r2SCAN-D4//ωB97X-D3(BJ) run on the gas-phase dissociative electron attachment e⁻ + SnH3Cl → SnH3⁻ + Cl (remark: not checked against measurements) finished: thermochemical threshold at 0 K = 2.07 eV